Relaxed structures from a DFT study of interstitial O at the 1/2⟨111⟩ edge dislocation in W (Im-3m)

They can include metastable forms and reference structures, such as a clean host or a free molecule. Learned potentials proposed many of the starting structures, and made any amorphous part.

The defect in the dipole's cell (OW609), relaxed in PBEsol with the first 431 atoms held:
610
Lattice="39.8148 0 0 0.4843 31.2347 -2.5757 0 0 7.7272" pbc="T T T"
W 19.298 15.622 -1.289
W 0.711 15.689 -1.291
W 3.355 15.82 -1.294
W 16.659 15.759 -1.286
W 6.01 15.929 -1.294
W 14.012 15.882 -1.284
W 8.679 15.984 -1.291
W 11.351 15.967 -1.287
W 0.592 20.234 -1.29
W 19.429 20.182 -1.291
W 3.272 20.339 -1.292
W 16.762 20.297 -1.286
W 5.967 20.417 -1.292
W 11.377 20.444 -1.288
W 14.076 20.389 -1.286
W 8.672 20.455 -1.29
W 3.152 24.807 -1.289
W 16.925 24.777 -1.291
W 5.909 24.88 -1.291
W 8.663 24.918 -1.29
W 11.415 24.911 -1.289
W 14.168 24.861 -1.289
W 19.92 29.047 -1.291
W 40.011 29.091 -1.287
W 3.028 29.21 -1.289
W 17.08 29.177 -1.29
W 5.849 29.31 -1.29
W 14.257 29.289 -1.29
W 8.653 29.368 -1.291
W 11.45 29.361 -1.29
W 5.374 9.097 -0.057
W 7.901 9.272 -0.063
W 0.574 0.068 -0.001
W 17.627 0.074 -0.002
W 3.426 0.197 -0.001
W 14.772 0.211 -0.003
W 6.273 0.311 -0.003
W 11.928 0.324 0
W 9.102 0.365 -0.002
W 26.237 4.12 -0.001
W 29.012 4.095 0
W 31.789 4.123 0.001
W 23.455 4.192 0
W 34.573 4.195 0
W 20.657 4.295 0.002
W 37.372 4.295 -0.003
W 0.37 4.408 -0.006
W 17.84 4.415 0.005
W 3.21 4.536 -0.01
W 14.991 4.553 0.006
W 6.105 4.687 -0.01
W 12.079 4.715 -0.001
W 9.093 4.819 0
W 23.569 8.638 -0.002
W 26.292 8.576 -0.002
W 29.019 8.553 -0.001
W 31.748 8.574 0.001
W 34.474 8.634 0.002
W 20.855 8.729 0.001
W 37.193 8.722 -0.002
W 18.154 8.838 0.008
W 39.901 8.827 -0.008
W 2.76 8.949 -0.023
W 15.489 8.968 0.026
W 10.375 9.293 0.041
W 29.024 13.022 -0.001
W 31.713 13.048 0.002
W 23.664 13.137 -0.005
W 26.338 13.055 -0.004
W 34.39 13.124 0.003
W 37.052 13.234 0.002
W 21.007 13.252 -0.003
W 18.364 13.384 -0.001
W 39.701 13.363 0
W 2.523 13.502 -0.004
W 15.731 13.528 0.002
W 5.157 13.643 -0.005
W 7.801 13.742 -0.004
W 13.098 13.666 0.002
W 10.452 13.753 0
W 18.472 17.949 0.001
W 39.592 17.923 -0.003
W 2.43 18.047 -0.005
W 5.097 18.148 -0.005
W 15.82 18.071 0.002
W 7.779 18.21 -0.003
W 10.468 18.217 0
W 13.151 18.166 0.002
W 18.644 22.481 -0.005
W 2.308 22.552 -0.002
W 5.031 22.632 -0.004
W 15.933 22.578 -0.001
W 7.758 22.681 -0.003
W 10.486 22.687 -0.001
W 13.212 22.651 0
W 18.875 26.91 -0.005
W 2.158 26.983 0
W 16.072 27.02 -0.002
W 4.952 27.076 -0.002
W 7.733 27.134 -0.003
W 10.508 27.145 -0.002
W 13.285 27.104 -0.001
W 38.972 31.217 -0.001
W 12.895 9.13 0.063
W 7.845 6.914 1.249
W 22.458 2.027 1.288
W 36.509 2.071 1.286
W 19.623 2.152 1.289
W 39.346 2.193 1.285
W 2.385 2.325 1.284
W 16.77 2.29 1.288
W 13.895 2.44 1.286
W 5.261 2.468 1.286
W 8.141 2.579 1.282
W 11.014 2.568 1.288
W 28.098 6.325 1.287
W 30.85 6.332 1.288
W 22.591 6.436 1.289
W 25.346 6.362 1.287
W 33.605 6.383 1.288
W 19.829 6.534 1.292
W 36.365 6.465 1.286
W 17.058 6.646 1.3
W 39.13 6.564 1.281
W 2.091 6.674 1.271
W 4.908 6.789 1.259
W 14.248 6.765 1.31
W 11.331 6.902 1.325
W 25.418 10.831 1.284
W 28.12 10.79 1.286
W 30.826 10.796 1.288
W 33.528 10.847 1.29
W 22.728 10.913 1.284
W 36.219 10.936 1.29
W 20.054 11.022 1.287
W 38.894 11.047 1.287
W 17.401 11.149 1.293
W 1.731 11.175 1.279
W 4.355 11.326 1.27
W 14.775 11.3 1.302
W 6.958 11.479 1.267
W 9.565 11.543 1.288
W 12.173 11.461 1.306
W 22.818 15.442 1.283
W 20.178 15.576 1.285
W 38.766 15.598 1.287
W 1.592 15.734 1.284
W 17.539 15.714 1.289
W 14.896 15.844 1.292
W 4.239 15.86 1.281
W 12.24 15.945 1.29
W 6.899 15.955 1.283
W 9.57 15.986 1.287
W 1.483 20.271 1.284
W 17.653 20.261 1.288
W 4.169 20.369 1.283
W 6.868 20.435 1.285
W 12.278 20.431 1.289
W 14.973 20.361 1.29
W 9.574 20.457 1.287
W 1.309 24.746 1.289
W 17.845 24.745 1.283
W 4.072 24.835 1.286
W 15.086 24.836 1.286
W 6.828 24.898 1.285
W 9.58 24.921 1.286
W 12.332 24.899 1.287
W 1.141 29.131 1.288
W 18.025 29.135 1.285
W 3.97 29.246 1.286
W 6.786 29.336 1.285
W 12.383 29.343 1.285
W 15.196 29.255 1.286
W 9.586 29.374 1.285
W 3.644 8.994 2.544
W 6.228 9.16 2.504
W 8.746 9.3 2.54
W 18.579 0.028 2.575
W 1.525 0.112 2.575
W 4.377 0.238 2.574
W 15.724 0.166 2.573
W 7.218 0.338 2.571
W 12.874 0.291 2.574
W 10.042 0.362 2.574
W 27.163 4.106 2.575
W 29.937 4.099 2.576
W 32.716 4.143 2.576
W 24.384 4.164 2.575
W 35.505 4.226 2.575
W 21.591 4.258 2.577
W 38.308 4.331 2.572
W 1.313 4.449 2.568
W 18.781 4.373 2.579
W 15.946 4.505 2.583
W 4.167 4.583 2.566
W 7.089 4.737 2.574
W 13.058 4.661 2.581
W 10.076 4.81 2.566
W 24.476 8.614 2.573
W 27.2 8.563 2.574
W 29.928 8.555 2.576
W 32.656 8.59 2.577
W 21.758 8.696 2.575
W 35.381 8.661 2.577
W 19.052 8.8 2.581
W 38.098 8.755 2.572
W 0.982 8.865 2.564
W 16.375 8.921 2.593
W 13.754 9.07 2.625
W 11.222 9.255 2.642
W 27.232 13.038 2.573
W 29.921 13.024 2.576
W 24.554 13.105 2.571
W 32.607 13.068 2.578
W 21.891 13.211 2.572
W 35.28 13.158 2.579
W 19.244 13.339 2.574
W 37.936 13.276 2.577
W 0.766 13.408 2.574
W 16.608 13.479 2.577
W 3.401 13.55 2.571
W 13.976 13.623 2.578
W 6.037 13.683 2.571
W 11.336 13.732 2.577
W 8.685 13.758 2.573
W 19.353 17.905 2.576
W 0.66 17.966 2.572
W 16.705 18.033 2.577
W 3.317 18.084 2.57
W 14.043 18.138 2.578
W 5.99 18.174 2.571
W 8.675 18.219 2.573
W 11.364 18.205 2.576
W 16.838 22.548 2.574
W 3.215 22.581 2.572
W 14.12 22.63 2.576
W 5.939 22.653 2.572
W 8.667 22.688 2.573
W 11.395 22.68 2.575
W 3.09 27.016 2.574
W 17.005 26.986 2.572
W 5.88 27.1 2.573
W 8.658 27.144 2.573
W 11.433 27.137 2.574
W 14.212 27.08 2.574
W 20.015 31.216 2.575
W 3.022 6.712 3.841
W 5.87 6.835 3.829
W 5.223 11.382 3.842
W 7.826 11.514 3.846
W 23.399 1.989 3.863
W 20.57 2.109 3.864
W 37.454 2.111 3.861
W 0.48 2.236 3.86
W 17.724 2.243 3.864
W 3.342 2.372 3.86
W 14.856 2.39 3.862
W 6.223 2.512 3.862
W 11.973 2.532 3.86
W 9.099 2.584 3.859
W 26.263 6.345 3.862
W 29.015 6.322 3.863
W 31.768 6.345 3.864
W 23.51 6.408 3.863
W 34.524 6.407 3.863
W 20.75 6.499 3.866
W 37.286 6.497 3.86
W 0.238 6.599 3.854
W 17.984 6.607 3.872
W 15.193 6.724 3.884
W 8.96 6.919 3.85
W 12.319 6.864 3.899
W 26.318 10.813 3.861
W 29.022 10.786 3.862
W 31.728 10.808 3.864
W 23.624 10.882 3.859
W 34.427 10.874 3.866
W 20.943 10.983 3.861
W 37.113 10.971 3.865
W 18.283 11.105 3.866
W 39.78 11.088 3.86
W 2.609 11.222 3.852
W 15.648 11.246 3.874
W 13.041 11.413 3.883
W 10.437 11.53 3.874
W 21.058 15.53 3.86
W 37.005 15.508 3.865
W 39.646 15.643 3.862
W 18.419 15.668 3.863
W 2.473 15.778 3.858
W 15.778 15.802 3.867
W 5.124 15.897 3.857
W 13.127 15.916 3.867
W 7.788 15.974 3.86
W 10.46 15.981 3.864
W 18.542 20.222 3.863
W 2.377 20.306 3.859
W 15.868 20.331 3.865
W 5.068 20.395 3.859
W 7.77 20.447 3.861
W 13.178 20.412 3.865
W 10.476 20.453 3.863
W 18.767 24.71 3.857
W 2.231 24.778 3.863
W 16.005 24.808 3.861
W 4.99 24.859 3.861
W 7.746 24.911 3.861
W 10.498 24.919 3.862
W 13.25 24.882 3.862
W 18.971 29.092 3.86
W 2.086 29.171 3.863
W 16.137 29.217 3.861
W 4.91 29.28 3.861
W 13.319 29.319 3.861
W 7.72 29.356 3.861
W 10.518 29.371 3.861
W 16.676 0.12 5.149
W 5.325 0.277 5.149
W 13.822 0.253 5.149
W 8.161 0.356 5.148
W 36.438 4.259 5.149
W 39.246 4.369 5.146
W 2.259 4.491 5.142
W 5.133 4.634 5.141
W 11.078 4.768 5.137
W 25.384 8.593 5.149
W 39.001 8.79 5.146
W 1.873 8.905 5.135
W 4.513 9.043 5.108
W 7.064 9.223 5.073
W 28.128 13.027 5.149
W 25.445 13.078 5.147
W 22.777 13.173 5.147
W 20.125 13.295 5.148
W 1.645 13.455 5.149
W 4.278 13.598 5.146
W 6.918 13.717 5.147
W 1.544 18.008 5.147
W 4.206 18.118 5.146
W 6.884 18.195 5.147
W 17.742 22.515 5.148
W 4.122 22.608 5.147
W 6.848 22.669 5.148
W 17.939 26.949 5.147
W 6.806 27.119 5.148
W 9.583 27.148 5.149
W 15.141 27.052 5.149
W 39.438 0.025 5.15
W 2.475 0.155 5.151
W 10.984 0.347 5.151
W 25.311 4.14 5.151
W 28.088 4.098 5.151
W 30.863 4.108 5.152
W 22.524 4.224 5.152
W 33.644 4.167 5.151
W 19.72 4.334 5.154
W 16.896 4.459 5.158
W 14.028 4.606 5.156
W 8.095 4.783 5.159
W 28.11 8.556 5.15
W 30.838 8.562 5.152
W 33.565 8.611 5.153
W 22.663 8.666 5.15
W 36.287 8.69 5.151
W 19.952 8.763 5.154
W 17.263 8.878 5.163
W 14.616 9.017 5.187
W 12.057 9.2 5.225
W 9.556 9.3 5.156
W 30.817 13.033 5.152
W 33.499 13.094 5.154
W 36.167 13.195 5.154
W 38.819 13.319 5.152
W 17.486 13.431 5.151
W 14.854 13.577 5.154
W 12.218 13.703 5.154
W 9.568 13.762 5.15
W 20.233 17.86 5.15
W 17.589 17.992 5.153
W 14.932 18.106 5.154
W 9.572 18.221 5.15
W 12.259 18.189 5.153
W 1.403 22.52 5.151
W 15.027 22.606 5.151
W 9.577 22.69 5.15
W 12.304 22.668 5.151
W 1.223 26.947 5.152
W 4.022 27.047 5.15
W 12.358 27.123 5.15
W 20.968 31.17 5.151
W 35.567 2.032 6.438
W 21.515 2.067 6.44
W 18.675 2.197 6.44
W 38.399 2.151 6.436
W 1.431 2.28 6.436
W 15.814 2.339 6.439
W 4.301 2.42 6.437
W 12.933 2.49 6.436
W 7.182 2.55 6.436
W 10.057 2.582 6.439
W 27.181 6.332 6.438
W 29.933 6.325 6.439
W 24.428 6.383 6.439
W 32.686 6.362 6.44
W 35.444 6.435 6.438
W 21.671 6.467 6.441
W 38.208 6.53 6.435
W 1.163 6.636 6.426
W 18.907 6.569 6.446
W 3.961 6.749 6.413
W 6.849 6.882 6.393
W 27.219 10.799 6.437
W 29.924 10.788 6.439
W 32.629 10.825 6.441
W 21.835 10.947 6.436
W 24.52 10.855 6.435
W 35.324 10.903 6.442
W 38.005 11.008 6.439
W 0.849 11.131 6.433
W 19.167 11.063 6.44
W 16.523 11.196 6.447
W 3.483 11.273 6.424
W 6.089 11.435 6.417
W 8.694 11.537 6.429
W 21.938 15.485 6.435
W 37.886 15.553 6.44
W 16.128 6.685 6.456
W 13.293 6.811 6.466
W 10.273 6.922 6.451
W 13.906 11.357 6.457
W 11.304 11.501 6.455
W 27.289 19.735 -1.302
W 29.904 19.692 -1.278
W 32.513 19.802 -1.271
W 24.686 19.886 -1.304
W 22.07 20.047 -1.295
W 35.118 19.97 -1.281
W 37.75 20.11 -1.288
W 28.045 24.228 -1.27
W 25.231 24.429 -1.307
W 34.673 24.494 -1.273
W 22.448 24.559 -1.306
W 37.446 24.606 -1.283
W 0.393 24.712 -1.287
W 19.683 24.675 -1.296
W 28.54 28.654 -1.285
W 31.421 28.697 -1.288
W 25.661 28.75 -1.285
W 34.307 28.831 -1.291
W 22.776 28.91 -1.289
W 37.171 28.967 -1.288
W 31.828 24.346 -1.219
W 26.531 22.037 -0.054
W 26.376 17.534 -0.003
W 29.027 17.477 -0.002
W 31.68 17.523 0.002
W 34.32 17.644 0.001
W 23.739 17.665 -0.005
W 21.11 17.811 -0.002
W 36.952 17.786 -0.001
W 29.039 21.94 -0.002
W 23.969 22.223 -0.027
W 34.093 22.2 0.024
W 36.731 22.336 0.008
W 21.326 22.365 -0.011
W 39.415 22.45 0.001
W 27.507 26.457 0.023
W 30.53 26.498 0.037
W 24.546 26.647 -0.005
W 33.49 26.619 0.002
W 21.69 26.788 -0.008
W 36.354 26.757 0.005
W 39.17 26.874 0.001
W 27.611 30.893 0.003
W 30.434 30.886 0.005
W 24.774 30.991 0.002
W 33.273 30.969 -0.002
W 21.918 31.126 0
W 36.123 31.091 -0.003
W 31.534 22.015 0.058
W 25.277 1.925 1.288
W 28.078 1.87 1.289
W 30.874 1.887 1.288
W 33.685 1.965 1.287
W 25.468 15.326 1.282
W 28.136 15.26 1.285
W 30.808 15.268 1.289
W 33.473 15.345 1.292
W 36.124 15.464 1.29
W 28.158 19.708 1.275
W 30.774 19.725 1.298
W 25.549 19.822 1.271
W 33.379 19.858 1.301
W 22.943 19.994 1.278
W 35.992 20.019 1.291
W 20.31 20.137 1.285
W 38.634 20.152 1.287
W 29.756 24.314 1.313
W 26.223 24.369 1.255
W 32.791 24.411 1.291
W 23.38 24.518 1.27
W 35.599 24.533 1.303
W 20.605 24.638 1.278
W 38.368 24.642 1.291
W 26.623 28.708 1.294
W 29.496 28.654 1.3
W 32.389 28.744 1.282
W 23.732 28.861 1.288
W 35.264 28.877 1.287
W 20.868 29.004 1.285
W 38.122 29.01 1.289
W 27.365 21.975 2.524
W 24.834 22.167 2.537
W 27.259 17.505 2.57
W 29.914 17.481 2.575
W 24.618 17.618 2.572
W 32.562 17.558 2.575
W 35.198 17.691 2.577
W 21.988 17.764 2.574
W 37.831 17.832 2.574
W 29.85 21.938 2.61
W 32.378 22.083 2.611
W 34.964 22.248 2.594
W 22.213 22.322 2.561
W 19.541 22.442 2.57
W 37.622 22.375 2.58
W 0.502 22.485 2.576
W 28.511 26.395 2.598
W 31.542 26.526 2.578
W 25.513 26.594 2.562
W 22.638 26.744 2.567
W 34.453 26.668 2.58
W 37.295 26.798 2.579
W 19.81 26.873 2.57
W 40.106 26.911 2.577
W 25.722 30.949 2.577
W 28.553 30.875 2.581
W 31.38 30.905 2.578
W 34.222 31.009 2.574
W 22.87 31.08 2.577
W 37.073 31.133 2.573
W 26.416 19.773 3.846
W 27.125 24.305 3.81
W 30.947 24.296 3.782
W 24.32 24.479 3.84
W 26.213 1.899 3.865
W 29.008 1.868 3.865
W 31.809 1.907 3.864
W 34.625 1.998 3.863
W 26.355 15.296 3.859
W 29.027 15.254 3.862
W 31.699 15.287 3.866
W 23.7 15.399 3.858
W 34.359 15.381 3.867
W 29.028 19.68 3.854
W 31.637 19.77 3.881
W 23.816 19.945 3.853
W 34.244 19.918 3.871
W 21.191 20.093 3.858
W 36.869 20.065 3.865
W 39.519 20.193 3.861
W 33.725 24.455 3.886
W 21.525 24.599 3.851
W 36.526 24.568 3.871
W 39.286 24.678 3.866
W 27.578 28.659 3.866
W 30.453 28.662 3.872
W 24.694 28.808 3.864
W 33.348 28.787 3.861
W 36.22 28.924 3.863
W 21.82 28.959 3.862
W 39.067 29.051 3.865
W 28.143 17.483 5.148
W 25.497 17.574 5.148
W 22.864 17.714 5.147
W 38.712 17.878 5.149
W 28.204 21.889 5.122
W 25.695 22.116 5.107
W 23.097 22.275 5.129
W 20.437 22.404 5.143
W 29.465 26.418 5.142
W 23.587 26.699 5.141
W 20.749 26.832 5.144
W 35.173 31.049 5.15
W 38.025 31.176 5.149
W 30.798 17.496 5.152
W 33.439 17.6 5.151
W 36.074 17.74 5.151
W 30.702 21.922 5.191
W 33.227 22.145 5.189
W 35.844 22.293 5.162
W 38.517 22.412 5.154
W 26.489 26.524 5.156
W 32.527 26.575 5.162
W 35.409 26.714 5.157
W 38.233 26.837 5.153
W 26.67 30.915 5.152
W 29.492 30.873 5.155
W 32.324 30.934 5.152
W 23.824 31.034 5.154
O 29.956 24.426 5.571
W 27.146 1.88 6.44
W 29.942 1.874 6.44
W 32.746 1.933 6.44
W 24.34 1.955 6.44
W 27.245 15.274 6.435
W 29.918 15.256 6.44
W 32.587 15.313 6.442
W 24.583 15.36 6.433
W 35.242 15.422 6.442
